Relaxed structures from a DFT study of Mg substituting for Sc at the Σ5 (310)[001] symmetric tilt grain boundary in L12 Al3Sc

They can include metastable forms and reference structures, such as a clean host or a free molecule. Learned potentials proposed many of the starting structures, and made any amorphous part.

A periodic cell (Al132MgSc43), relaxed in r2SCAN with the first 24 atoms held:
176
Lattice="8.1732 0 0 4.0866 12.923 0 0 0 29.1493" pbc="T T T"
Al 3.065 8.679 0.652
Al 7.152 8.679 0.652
Al 3.065 2.18 0.864
Al 7.152 2.18 0.864
Al 1.022 0.281 1.239
Al 5.108 0.281 1.239
Al 5.108 6.674 1.205
Al 9.195 6.674 1.205
Al 3.065 4.714 1.862
Al 7.152 4.714 1.862
Sc 7.152 11.267 1.947
Sc 11.238 11.267 1.947
Al 3.065 8.885 27.265
Al 7.152 8.885 27.265
Al 3.065 2.257 27.366
Al 7.152 2.257 27.366
Sc 5.108 10.694 28.375
Sc 9.195 10.694 28.375
Al 7.152 12.734 28.604
Al 11.238 12.734 28.604
Sc 5.108 3.984 28.725
Sc 9.195 3.984 28.725
Al 3.065 6.12 28.768
Al 7.152 6.12 28.768
Al 5.108 9.31 2.434
Al 9.195 9.31 2.433
Al 1.022 2.917 2.505
Al 5.109 2.917 2.505
Sc 3.065 7.354 3.218
Sc 7.152 7.354 3.218
Al 3.066 0.918 3.257
Al 7.152 0.918 3.257
Al 5.108 5.426 3.856
Al 9.195 5.426 3.856
Al 5.107 11.904 3.852
Al 9.194 11.904 3.852
Sc 3.066 3.513 4.539
Sc 7.152 3.514 4.54
Al 7.15 9.944 4.49
Al 11.237 9.943 4.493
Al 1.022 1.558 5.154
Al 5.108 1.558 5.155
Al 5.107 8.009 5.151
Al 9.195 8.008 5.151
Al 3.063 6.075 5.819
Al 7.151 6.075 5.817
Sc 7.15 12.534 5.791
Sc 11.237 12.536 5.791
Al 5.107 10.588 6.441
Al 9.195 10.588 6.441
Al 5.106 4.143 6.472
Al 9.195 4.143 6.472
Al 3.064 2.193 7.113
Al 7.151 2.192 7.112
Sc 3.063 8.646 7.12
Sc 7.15 8.647 7.108
Al 1.02 0.254 7.737
Al 5.106 0.254 7.737
Al 5.109 6.711 7.753
Al 9.191 6.711 7.752
Sc 3.062 4.775 8.427
Sc 7.149 4.768 8.419
Al 7.149 11.23 8.375
Al 11.236 11.23 8.379
Al 1.02 2.832 9.069
Al 5.105 2.832 9.069
Al 5.106 9.281 9.052
Al 9.192 9.28 9.052
Sc 3.062 0.877 9.676
Sc 7.149 0.879 9.675
Al 7.149 7.342 9.744
Al 3.062 7.343 9.762
Al 5.102 11.88 10.306
Al 9.197 11.88 10.306
Al 5.106 5.445 10.366
Al 9.191 5.445 10.367
Sc 7.149 9.943 10.93
Sc 11.236 9.927 10.943
Al 3.063 3.42 11.015
Al 7.149 3.425 11.014
Al 1.018 1.499 11.657
Al 5.109 1.498 11.657
Al 5.133 8.026 11.742
Al 9.165 8.026 11.742
Al 7.149 12.473 12.325
Al 11.236 12.475 12.319
Sc 3.063 6.011 12.387
Sc 7.15 6.005 12.378
Al 5.104 4.014 12.685
Al 9.195 4.013 12.685
Al 5.112 10.659 12.813
Al 9.187 10.659 12.811
Sc 3.064 2.199 13.806
Sc 7.149 2.222 13.8
Al 1.004 0.168 14.05
Al 5.124 0.166 14.05
Mg 3.063 8.866 14.076
Al 5.125 6.778 14.207
Al 9.176 6.778 14.208
Sc 7.15 8.944 14.165
Al 5.122 4.229 15.222
Al 9.185 4.23 15.221
Al 5.092 10.733 15.446
Al 9.207 10.731 15.446
Al 3.065 6.186 15.749
Al 7.152 6.215 15.784
Al 7.152 12.663 15.847
Al 11.239 12.659 15.847
Al 5.162 8.21 16.439
Al 9.142 8.211 16.439
Sc 1.025 1.674 16.529
Sc 5.105 1.674 16.528
Al 3.065 3.615 17.007
Al 7.152 3.611 17.027
Al 7.151 10.049 17.073
Al 11.237 10.049 17.08
Sc 5.1 5.578 17.774
Sc 9.204 5.58 17.774
Al 5.111 12.033 17.831
Al 9.191 12.033 17.83
Al 3.066 1.038 18.438
Al 7.152 1.032 18.43
Al 3.065 7.515 18.39
Al 7.152 7.505 18.419
Al 1.022 2.991 19.066
Al 5.11 2.991 19.066
Sc 5.102 9.427 19.09
Sc 9.2 9.426 19.091
Al 3.064 4.923 19.715
Al 7.151 4.929 19.716
Al 7.151 11.373 19.732
Al 11.237 11.379 19.724
Sc 1.021 0.398 20.37
Sc 5.111 0.398 20.37
Al 5.109 6.857 20.377
Al 9.195 6.857 20.377
Al 3.065 2.341 21.014
Al 7.151 2.343 21.012
Al 3.065 8.793 21.034
Al 7.151 8.786 21.03
Sc 5.108 4.282 21.678
Sc 9.196 4.283 21.678
Al 5.11 10.731 21.677
Al 9.194 10.731 21.677
Al 3.066 6.216 22.31
Al 7.152 6.216 22.31
Al 7.152 12.665 22.308
Al 11.239 12.666 22.308
Al 1.023 1.691 22.946
Al 5.107 1.692 22.946
Sc 5.109 8.149 22.987
Sc 9.196 8.149 22.987
Al 3.065 3.641 23.617
Al 7.152 3.641 23.616
Al 7.152 10.087 23.635
Al 11.239 10.086 23.637
Sc 5.109 12.038 24.247
Sc 9.195 12.038 24.247
Al 5.109 5.574 24.312
Al 9.194 5.574 24.312
Al 3.066 1.031 24.878
Al 7.153 1.031 24.877
Al 3.067 7.466 24.934
Al 7.153 7.467 24.933
Sc 1.022 2.973 25.486
Sc 5.108 2.973 25.486
Al 5.108 9.489 25.587
Al 9.195 9.489 25.587
Al 7.151 11.405 26.224
Al 11.237 11.405 26.225
Al 3.065 4.866 26.337
Al 7.152 4.865 26.338
Al 1.022 0.448 26.896
Al 5.108 0.448 26.896
Sc 5.108 6.901 26.938
Sc 9.194 6.901 26.938

A periodic cell (Al132MgSc43), relaxed in r2SCAN with the first 24 atoms held:
176
Lattice="8.1732 0 0 4.0866 12.923 0 0 0 29.1493" pbc="T T T"
Al 3.065 8.679 0.652
Al 7.152 8.679 0.652
Al 3.065 2.18 0.864
Al 7.152 2.18 0.864
Al 1.022 0.281 1.239
Al 5.108 0.281 1.239
Al 5.108 6.674 1.205
Al 9.195 6.674 1.205
Al 3.065 4.714 1.862
Al 7.152 4.714 1.862
Sc 7.152 11.267 1.947
Sc 11.238 11.267 1.947
Al 3.065 8.885 27.265
Al 7.152 8.885 27.265
Al 3.065 2.257 27.366
Al 7.152 2.257 27.366
Sc 5.108 10.694 28.375
Sc 9.195 10.694 28.375
Al 7.152 12.734 28.604
Al 11.238 12.734 28.604
Sc 5.108 3.984 28.725
Sc 9.195 3.984 28.725
Al 3.065 6.12 28.768
Al 7.152 6.12 28.768
Al 5.108 9.312 2.433
Al 9.195 9.312 2.433
Al 1.022 2.92 2.505
Al 5.109 2.92 2.504
Sc 3.065 7.358 3.218
Sc 7.152 7.358 3.217
Al 3.065 0.922 3.256
Al 7.152 0.922 3.256
Al 5.108 5.431 3.853
Al 9.195 5.43 3.853
Al 5.107 11.91 3.851
Al 9.194 11.909 3.852
Sc 3.066 3.52 4.539
Sc 7.151 3.52 4.539
Al 7.151 9.95 4.489
Al 11.237 9.95 4.489
Al 5.108 8.016 5.148
Al 9.194 8.016 5.148
Al 1.022 1.567 5.154
Al 5.108 1.567 5.155
Al 3.064 6.083 5.816
Al 7.15 6.083 5.816
Sc 7.15 12.547 5.79
Sc 11.237 12.547 5.789
Al 5.107 10.599 6.436
Al 9.194 10.599 6.435
Al 5.107 4.153 6.473
Al 9.194 4.153 6.472
Al 3.064 2.206 7.111
Al 7.15 2.206 7.111
Sc 3.063 8.657 7.108
Sc 7.15 8.657 7.108
Al 1.02 0.272 7.734
Al 5.106 0.27 7.734
Al 5.106 6.722 7.746
Al 9.193 6.722 7.746
Sc 3.063 4.786 8.426
Sc 7.149 4.787 8.426
Al 7.148 11.246 8.368
Al 11.237 11.246 8.367
Al 5.106 9.293 9.042
Al 9.192 9.294 9.044
Al 1.019 2.848 9.069
Al 5.106 2.845 9.069
Sc 3.061 0.894 9.675
Sc 7.151 0.894 9.675
Al 3.063 7.359 9.744
Al 7.149 7.359 9.745
Al 5.106 11.899 10.302
Al 9.193 11.9 10.303
Al 5.105 5.464 10.37
Al 9.192 5.466 10.366
Sc 7.151 9.959 10.909
Sc 11.234 9.959 10.908
Al 3.062 3.438 11.02
Al 7.149 3.438 11.02
Al 1.02 1.518 11.657
Al 5.106 1.518 11.656
Al 5.106 8.06 11.765
Al 9.193 8.063 11.758
Al 7.154 12.479 12.313
Al 11.231 12.479 12.312
Sc 3.061 6.024 12.369
Sc 7.152 6.022 12.371
Al 5.106 4.035 12.701
Al 9.193 4.029 12.694
Al 5.106 10.649 12.778
Al 9.193 10.668 12.796
Sc 3.054 2.225 13.808
Sc 7.158 2.226 13.81
Al 1.018 0.155 14.023
Al 5.106 0.188 14.039
Sc 3.064 8.937 14.147
Sc 7.15 8.939 14.148
Al 5.108 6.791 14.201
Al 9.195 6.83 14.183
Al 5.109 4.238 15.238
Al 9.194 4.291 15.217
Al 5.106 10.745 15.426
Al 9.195 10.727 15.442
Al 3.059 6.266 15.788
Al 7.159 6.268 15.789
Al 7.144 12.623 15.819
Al 11.246 12.626 15.822
Mg 1.021 1.701 16.38
Al 5.111 8.221 16.438
Al 9.194 8.206 16.443
Sc 5.108 1.664 16.514
Al 3.056 3.613 17.009
Al 7.16 3.615 17.009
Al 7.148 10.007 17.078
Al 11.24 10.006 17.077
Sc 5.108 5.575 17.797
Sc 9.196 5.58 17.801
Al 5.109 12.016 17.812
Al 9.195 12.013 17.821
Al 3.046 1.019 18.399
Al 7.172 1.02 18.4
Al 3.064 7.496 18.429
Al 7.156 7.496 18.43
Al 1.022 2.967 19.038
Al 5.11 2.966 19.051
Sc 5.109 9.397 19.12
Sc 9.195 9.42 19.107
Al 3.059 4.904 19.718
Al 7.157 4.904 19.718
Al 7.146 11.362 19.72
Al 11.244 11.363 19.72
Sc 1.023 0.373 20.369
Sc 5.109 0.374 20.366
Al 5.109 6.839 20.395
Al 9.196 6.842 20.391
Al 3.058 2.321 20.999
Al 7.158 2.321 21
Al 3.064 8.774 21.047
Al 7.154 8.773 21.048
Sc 5.108 4.256 21.663
Sc 9.196 4.268 21.685
Al 5.11 10.718 21.682
Al 9.195 10.716 21.683
Al 3.067 6.2 22.317
Al 7.15 6.199 22.317
Al 7.153 12.653 22.304
Al 11.239 12.653 22.304
Al 1.022 1.68 22.94
Al 5.109 1.679 22.943
Sc 5.109 8.139 22.998
Sc 9.196 8.133 22.999
Al 3.068 3.626 23.614
Al 7.15 3.626 23.614
Al 7.154 10.076 23.642
Al 11.239 10.076 23.642
Sc 5.109 12.03 24.246
Sc 9.196 12.03 24.247
Al 5.108 5.561 24.314
Al 9.195 5.562 24.318
Al 3.067 1.024 24.875
Al 7.152 1.024 24.875
Al 3.067 7.456 24.939
Al 7.153 7.457 24.939
Sc 1.022 2.964 25.482
Sc 5.109 2.964 25.487
Al 5.108 9.484 25.589
Al 9.195 9.484 25.59
Al 7.151 11.402 26.225
Al 11.238 11.402 26.225
Al 3.065 4.859 26.34
Al 7.152 4.86 26.339
Al 1.022 0.445 26.895
Al 5.108 0.446 26.896
Sc 5.108 6.898 26.941
Sc 9.194 6.898 26.941

A periodic cell (Al132MgSc43), relaxed in r2SCAN with the first 24 atoms held:
176
Lattice="8.1732 0 0 4.0866 12.923 0 0 0 29.1493" pbc="T T T"
Al 3.065 8.679 0.652
Al 7.152 8.679 0.652
Al 3.065 2.18 0.864
Al 7.152 2.18 0.864
Al 1.022 0.281 1.239
Al 5.108 0.281 1.239
Al 5.108 6.674 1.205
Al 9.195 6.674 1.205
Al 3.065 4.714 1.862
Al 7.152 4.714 1.862
Sc 7.152 11.267 1.947
Sc 11.238 11.267 1.947
Al 3.065 8.885 27.265
Al 7.152 8.885 27.265
Al 3.065 2.257 27.366
Al 7.152 2.257 27.366
Sc 5.108 10.694 28.375
Sc 9.195 10.694 28.375
Al 7.152 12.734 28.604
Al 11.238 12.734 28.604
Sc 5.108 3.984 28.725
Sc 9.195 3.984 28.725
Al 3.065 6.12 28.768
Al 7.152 6.12 28.768
Al 5.108 9.311 2.432
Al 9.195 9.31 2.432
Al 1.023 2.919 2.501
Al 5.108 2.919 2.501
Sc 3.065 7.355 3.217
Sc 7.152 7.356 3.217
Al 3.066 0.92 3.253
Al 7.152 0.918 3.252
Al 9.194 5.428 3.85
Al 5.108 11.905 3.848
Al 9.194 11.905 3.848
Al 5.109 5.428 3.85
Sc 3.066 3.518 4.534
Sc 7.152 3.517 4.529
Al 7.151 9.945 4.488
Al 11.238 9.944 4.486
Al 1.021 1.563 5.145
Al 5.109 1.563 5.146
Al 5.109 8.011 5.147
Al 9.195 8.011 5.147
Al 3.065 6.078 5.814
Al 7.151 6.076 5.815
Sc 7.15 12.542 5.784
Sc 11.237 12.539 5.783
Al 5.108 10.589 6.43
Al 9.195 10.589 6.431
Al 5.11 4.148 6.467
Al 9.192 4.148 6.467
Al 3.064 2.204 7.097
Al 7.151 2.203 7.099
Sc 3.064 8.644 7.109
Sc 7.151 8.648 7.108
Al 1.017 0.26 7.718
Al 5.11 0.26 7.719
Al 5.11 6.714 7.751
Al 9.191 6.714 7.752
Sc 3.063 4.783 8.416
Sc 7.15 4.775 8.428
Al 7.15 11.232 8.358
Al 11.236 11.232 8.361
Al 5.104 9.283 9.043
Al 9.195 9.283 9.043
Al 1.021 2.836 9.054
Al 5.105 2.836 9.054
Sc 3.062 0.879 9.632
Sc 7.15 0.878 9.648
Al 7.15 7.342 9.754
Al 3.063 7.351 9.756
Al 5.11 11.891 10.289
Al 9.188 11.892 10.289
Al 5.103 5.455 10.376
Al 9.195 5.455 10.376
Sc 7.149 9.941 10.9
Sc 11.236 9.968 10.916
Al 3.063 3.401 11.021
Al 7.15 3.413 11.012
Al 1.037 1.509 11.627
Al 5.091 1.508 11.626
Al 5.106 8.056 11.768
Al 9.193 8.056 11.768
Al 7.15 12.496 12.273
Al 11.236 12.483 12.334
Sc 3.063 6.012 12.384
Sc 7.149 5.997 12.406
Al 5.095 3.999 12.683
Al 9.205 4 12.684
Al 5.128 10.681 12.783
Al 9.17 10.682 12.783
Sc 7.149 2.222 13.79
Al 1.063 0.222 14.017
Al 5.064 0.222 14.016
Mg 3.064 2.404 14.108
Al 5.098 6.851 14.201
Al 9.203 6.851 14.2
Sc 3.063 8.992 14.16
Sc 7.15 8.956 14.161
Al 5.209 4.311 15.221
Al 9.099 4.311 15.222
Al 5.115 10.772 15.439
Al 9.185 10.77 15.44
Al 3.065 6.262 15.778
Al 7.152 6.313 15.793
Al 7.152 12.641 15.84
Al 11.239 12.668 15.778
Al 5.104 8.238 16.448
Al 9.203 8.238 16.448
Sc 1.028 1.69 16.518
Sc 5.103 1.69 16.517
Al 3.066 3.652 17.028
Al 7.153 3.621 17.057
Al 7.15 10.023 17.089
Al 11.237 10.028 17.088
Sc 5.107 5.582 17.799
Sc 9.197 5.582 17.8
Al 5.1 12.017 17.831
Al 9.203 12.017 17.83
Al 3.066 1.031 18.422
Al 7.152 1.029 18.422
Al 3.066 7.511 18.432
Al 7.152 7.505 18.438
Al 1.026 2.987 19.072
Al 5.106 2.987 19.072
Sc 5.109 9.415 19.123
Sc 9.193 9.415 19.123
Al 3.065 4.92 19.73
Al 7.151 4.919 19.731
Al 7.151 11.369 19.726
Al 11.237 11.369 19.725
Sc 1.024 0.388 20.363
Sc 5.108 0.388 20.363
Al 5.108 6.849 20.397
Al 9.196 6.849 20.397
Al 3.065 2.333 21.016
Al 7.151 2.334 21.008
Al 3.065 8.781 21.051
Al 7.151 8.781 21.054
Sc 5.109 4.274 21.69
Sc 9.195 4.274 21.69
Al 5.11 10.727 21.689
Al 9.193 10.727 21.689
Al 3.065 6.209 22.325
Al 7.152 6.209 22.325
Al 7.152 12.661 22.31
Al 11.239 12.661 22.308
Al 1.022 1.684 22.946
Al 5.108 1.684 22.946
Sc 5.108 8.144 23.001
Sc 9.196 8.144 23.001
Al 3.065 3.634 23.622
Al 7.152 3.633 23.622
Al 7.153 10.083 23.645
Al 11.239 10.083 23.645
Al 5.109 5.568 24.322
Al 9.195 5.568 24.322
Sc 5.109 12.035 24.252
Sc 9.195 12.035 24.252
Al 3.066 1.028 24.877
Al 7.153 1.028 24.878
Al 3.067 7.461 24.941
Al 7.153 7.461 24.942
Sc 1.022 2.968 25.488
Sc 5.108 2.968 25.488
Al 5.108 9.488 25.592
Al 9.195 9.488 25.592
Al 7.151 11.404 26.228
Al 11.238 11.404 26.227
Al 3.065 4.863 26.342
Al 7.152 4.862 26.341
Al 1.022 0.447 26.897
Al 5.108 0.447 26.897
Sc 5.108 6.901 26.944
Sc 9.195 6.901 26.944

A periodic cell (Al132MgSc43), relaxed in r2SCAN with the first 24 atoms held:
176
Lattice="8.1732 0 0 4.0866 12.923 0 0 0 29.1493" pbc="T T T"
Al 3.065 8.679 0.652
Al 7.152 8.679 0.652
Al 3.065 2.18 0.864
Al 7.152 2.18 0.864
Al 1.022 0.281 1.239
Al 5.108 0.281 1.239
Al 5.108 6.674 1.205
Al 9.195 6.674 1.205
Al 3.065 4.714 1.862
Al 7.152 4.714 1.862
Sc 7.152 11.267 1.947
Sc 11.238 11.267 1.947
Al 3.065 8.885 27.265
Al 7.152 8.885 27.265
Al 3.065 2.257 27.366
Al 7.152 2.257 27.366
Sc 5.108 10.694 28.375
Sc 9.195 10.694 28.375
Al 7.152 12.734 28.604
Al 11.238 12.734 28.604
Sc 5.108 3.984 28.725
Sc 9.195 3.984 28.725
Al 3.065 6.12 28.768
Al 7.152 6.12 28.768
Al 5.108 9.314 2.43
Al 9.195 9.315 2.43
Al 1.022 2.92 2.504
Al 5.109 2.921 2.503
Sc 3.065 7.362 3.216
Sc 7.152 7.362 3.211
Al 3.065 0.925 3.256
Al 7.152 0.925 3.254
Al 5.109 5.434 3.849
Al 9.193 5.434 3.849
Al 5.108 11.913 3.849
Al 9.194 11.913 3.849
Sc 3.065 3.524 4.539
Sc 7.152 3.523 4.538
Al 7.15 9.954 4.489
Al 11.237 9.956 4.486
Al 5.11 8.022 5.144
Al 9.192 8.021 5.144
Al 1.02 1.571 5.153
Al 5.109 1.571 5.153
Al 3.064 6.09 5.81
Al 7.151 6.091 5.808
Sc 11.237 12.548 5.785
Sc 7.15 12.555 5.787
Al 5.11 10.607 6.435
Al 9.191 10.607 6.435
Al 5.109 4.157 6.467
Al 9.193 4.158 6.467
Al 3.064 2.21 7.113
Al 7.15 2.208 7.11
Sc 3.063 8.671 7.092
Sc 7.15 8.662 7.117
Al 1.017 0.28 7.735
Al 5.108 0.28 7.734
Al 5.104 6.729 7.736
Al 9.196 6.729 7.737
Sc 3.062 4.792 8.405
Sc 7.149 4.789 8.411
Al 7.149 11.256 8.364
Al 11.236 11.257 8.371
Al 5.102 9.304 9.04
Al 9.196 9.304 9.04
Al 1.023 2.858 9.07
Al 5.102 2.858 9.07
Sc 3.062 0.897 9.676
Sc 7.149 0.917 9.686
Al 3.062 7.369 9.723
Al 7.15 7.365 9.739
Al 5.102 11.911 10.306
Al 9.195 11.912 10.307
Al 5.099 5.474 10.357
Al 9.197 5.474 10.358
Sc 7.149 9.981 10.895
Sc 11.235 9.963 10.911
Al 3.062 3.473 11.021
Al 7.148 3.459 11.028
Al 1.028 1.541 11.662
Al 5.099 1.541 11.662
Al 5.127 8.078 11.754
Al 9.171 8.078 11.755
Sc 7.149 6.035 12.35
Al 7.149 12.494 12.322
Al 11.236 12.481 12.325
Mg 3.063 6.121 12.366
Al 5.087 4.079 12.703
Al 9.21 4.08 12.702
Al 5.11 10.665 12.791
Al 9.189 10.665 12.791
Sc 3.062 2.226 13.816
Sc 7.149 2.223 13.803
Al 1.02 0.186 14.036
Al 5.105 0.186 14.036
Sc 3.063 8.905 14.138
Sc 7.149 8.888 14.132
Al 5.1 6.752 14.192
Al 9.201 6.752 14.192
Al 5.104 4.221 15.25
Al 9.201 4.22 15.25
Al 5.106 10.717 15.432
Al 9.19 10.718 15.433
Al 3.065 6.256 15.819
Al 7.152 6.262 15.81
Al 7.152 12.641 15.823
Al 11.238 12.634 15.821
Al 5.112 8.191 16.435
Al 9.192 8.191 16.435
Sc 1.02 1.65 16.532
Sc 5.11 1.649 16.531
Al 3.065 3.598 17.02
Al 7.152 3.609 16.997
Al 7.149 9.996 17.076
Al 11.237 9.991 17.073
Sc 5.108 5.557 17.807
Sc 9.195 5.557 17.806
Al 5.107 11.993 17.825
Al 9.196 11.993 17.825
Al 3.066 1.006 18.431
Al 7.153 1.008 18.429
Al 3.065 7.486 18.433
Al 7.152 7.482 18.444
Al 1.024 2.964 19.073
Al 5.108 2.964 19.073
Sc 5.107 9.401 19.112
Sc 9.195 9.401 19.112
Al 3.065 4.901 19.733
Al 7.152 4.9 19.732
Al 11.237 11.35 19.73
Al 7.151 11.351 19.727
Sc 1.022 0.37 20.364
Sc 5.11 0.37 20.363
Al 5.108 6.836 20.395
Al 9.196 6.836 20.395
Al 3.065 2.317 21.015
Al 7.152 2.318 21.015
Al 3.065 8.77 21.047
Al 7.152 8.768 21.046
Sc 5.109 4.261 21.688
Sc 9.195 4.261 21.688
Al 5.109 10.713 21.685
Al 9.195 10.713 21.685
Al 3.065 6.197 22.324
Al 7.152 6.198 22.323
Al 7.152 12.649 22.309
Al 11.239 12.648 22.309
Al 1.022 1.672 22.946
Al 5.109 1.672 22.946
Sc 5.109 8.134 22.998
Sc 9.196 8.134 22.998
Al 3.066 3.624 23.621
Al 7.152 3.625 23.621
Al 7.153 10.073 23.644
Al 11.239 10.073 23.643
Al 5.109 5.561 24.32
Al 9.195 5.561 24.32
Sc 5.109 12.026 24.251
Sc 9.196 12.026 24.25
Al 3.066 1.02 24.879
Al 7.153 1.02 24.879
Al 3.067 7.455 24.941
Al 7.153 7.455 24.94
Sc 1.022 2.962 25.486
Sc 5.109 2.962 25.486
Al 5.108 9.482 25.591
Al 9.195 9.482 25.591
Al 7.151 11.4 26.227
Al 11.238 11.4 26.227
Al 3.065 4.858 26.341
Al 7.152 4.858 26.341
Al 1.021 0.444 26.897
Al 5.108 0.444 26.897
Sc 5.108 6.898 26.942
Sc 9.195 6.898 26.942

A periodic cell (Al132MgSc43), relaxed in r2SCAN with the first 24 atoms held:
176
Lattice="8.1732 0 0 4.0866 12.923 0 0 0 29.1493" pbc="T T T"
Al 3.065 8.679 0.652
Al 7.152 8.679 0.652
Al 3.065 2.18 0.864
Al 7.152 2.18 0.864
Al 1.022 0.281 1.239
Al 5.108 0.281 1.239
Al 5.108 6.674 1.205
Al 9.195 6.674 1.205
Al 3.065 4.714 1.862
Al 7.152 4.714 1.862
Sc 7.152 11.267 1.947
Sc 11.238 11.267 1.947
Al 3.065 8.885 27.265
Al 7.152 8.885 27.265
Al 3.065 2.257 27.366
Al 7.152 2.257 27.366
Sc 5.108 10.694 28.375
Sc 9.195 10.694 28.375
Al 7.152 12.734 28.604
Al 11.238 12.734 28.604
Sc 5.108 3.984 28.725
Sc 9.195 3.984 28.725
Al 3.065 6.12 28.768
Al 7.152 6.12 28.768
Al 5.108 9.313 2.432
Al 9.194 9.313 2.433
Al 1.022 2.92 2.503
Al 5.109 2.921 2.503
Sc 3.065 7.361 3.22
Sc 7.152 7.36 3.22
Al 3.065 0.92 3.259
Al 7.152 0.922 3.254
Al 5.109 5.432 3.852
Al 9.193 5.431 3.852
Al 5.109 11.909 3.853
Al 9.193 11.908 3.853
Sc 3.065 3.523 4.535
Sc 7.152 3.517 4.534
Al 7.15 9.951 4.489
Al 11.238 9.953 4.493
Al 1.023 1.565 5.153
Al 5.106 1.566 5.154
Al 5.108 8.018 5.151
Al 9.194 8.018 5.151
Al 3.064 6.083 5.818
Al 7.15 6.083 5.817
Sc 7.15 12.537 5.806
Sc 11.237 12.548 5.783
Al 5.1 10.597 6.445
Al 9.201 10.598 6.446
Al 5.109 4.154 6.468
Al 9.192 4.154 6.469
Al 3.064 2.205 7.103
Al 7.15 2.205 7.108
Sc 3.063 8.655 7.105
Sc 7.149 8.658 7.108
Al 1.015 0.267 7.735
Al 5.112 0.267 7.735
Al 5.104 6.728 7.749
Al 9.196 6.728 7.748
Sc 3.063 4.78 8.417
Sc 7.149 4.8 8.428
Al 7.149 11.245 8.375
Al 11.235 11.235 8.396
Al 1.017 2.849 9.063
Al 5.107 2.849 9.064
Al 5.093 9.295 9.062
Al 9.204 9.295 9.062
Sc 3.062 0.904 9.664
Sc 7.148 0.9 9.667
Al 3.063 7.364 9.753
Al 7.148 7.368 9.751
Al 5.099 11.896 10.302
Al 9.197 11.896 10.303
Al 5.101 5.467 10.366
Al 9.196 5.467 10.367
Sc 7.149 9.967 10.904
Al 3.062 3.444 11.008
Al 7.148 3.435 11.012
Mg 11.236 9.915 11.022
Al 1.017 1.52 11.64
Al 5.109 1.52 11.641
Al 5.128 8.049 11.763
Al 9.169 8.049 11.763
Al 7.149 12.492 12.302
Al 11.235 12.495 12.304
Sc 3.063 6.016 12.376
Sc 7.149 5.995 12.374
Al 5.101 4.03 12.684
Al 9.197 4.031 12.684
Al 5.13 10.678 12.791
Al 9.167 10.678 12.791
Sc 3.062 2.213 13.774
Sc 7.149 2.242 13.805
Al 1.009 0.185 14.025
Al 5.117 0.185 14.025
Sc 3.064 8.941 14.149
Sc 7.15 8.926 14.141
Al 5.104 6.804 14.188
Al 9.198 6.804 14.189
Al 5.108 4.248 15.221
Al 9.198 4.247 15.221
Al 5.105 10.738 15.441
Al 9.194 10.737 15.441
Al 7.152 6.248 15.78
Al 3.066 6.252 15.778
Al 7.152 12.637 15.81
Al 11.238 12.642 15.827
Al 5.11 8.207 16.433
Al 9.197 8.207 16.433
Sc 1.024 1.66 16.515
Sc 5.107 1.659 16.515
Al 3.066 3.613 17.003
Al 7.152 3.612 17.001
Al 7.15 10 17.076
Al 11.237 10.005 17.077
Sc 5.108 5.564 17.791
Sc 9.196 5.564 17.791
Al 5.11 12.005 17.827
Al 9.193 12.005 17.826
Al 3.066 1.018 18.422
Al 7.152 1.017 18.422
Al 3.065 7.492 18.425
Al 7.152 7.491 18.426
Al 1.022 2.973 19.062
Al 5.111 2.973 19.062
Sc 5.108 9.405 19.109
Sc 9.194 9.405 19.109
Al 3.065 4.907 19.721
Al 7.151 4.908 19.722
Al 7.151 11.356 19.727
Al 11.237 11.357 19.726
Sc 1.023 0.378 20.361
Sc 5.109 0.378 20.361
Al 5.109 6.84 20.388
Al 9.195 6.84 20.388
Al 3.065 2.325 21.009
Al 7.151 2.325 21.009
Al 3.065 8.771 21.043
Al 7.152 8.771 21.044
Sc 5.108 4.266 21.681
Sc 9.195 4.266 21.681
Al 5.109 10.717 21.683
Al 9.195 10.717 21.683
Al 3.065 6.202 22.317
Al 7.152 6.201 22.317
Al 7.152 12.653 22.307
Al 11.239 12.653 22.306
Al 1.022 1.677 22.943
Al 5.108 1.678 22.943
Sc 5.109 8.137 22.995
Sc 9.196 8.137 22.995
Al 3.066 3.628 23.617
Al 7.152 3.629 23.617
Al 7.153 10.076 23.641
Al 11.239 10.076 23.641
Sc 5.109 12.03 24.249
Sc 9.195 12.029 24.249
Al 5.108 5.563 24.317
Al 9.195 5.563 24.317
Al 3.066 1.024 24.877
Al 7.152 1.024 24.877
Al 3.067 7.457 24.938
Al 7.154 7.457 24.939
Sc 1.022 2.965 25.485
Sc 5.109 2.965 25.485
Al 5.108 9.484 25.589
Al 9.195 9.484 25.589
Al 7.151 11.401 26.226
Al 11.238 11.402 26.226
Al 3.066 4.86 26.34
Al 7.152 4.86 26.34
Al 1.021 0.445 26.896
Al 5.109 0.446 26.896
Sc 5.108 6.898 26.942
Sc 9.195 6.899 26.942
